| Compound | Case | Theory | Remark | Minimum Al–O bond length [angstrom] | Distance from Al to its farthest bonded O neighbor [angstrom] | Aluminum–chlorine bond distance to the adsorbate [angstrom] |
|---|---|---|---|---|---|---|
| bare α-Al₂O₃ (0001) substrate | surface Al atom (bonded to 3 O, and to Cl of the adsorbate; 0.5 Å above the adsorbate-free surface's top heavy atom) beside reacted SiMeCl3 (split into CH3Cl2Si (on Al and O) and Cl (on Al)), coverage 0.73 per nm² | r²SCAN+rVV10 | other products may be lower | 1.74 | 1.77 | 2.14 |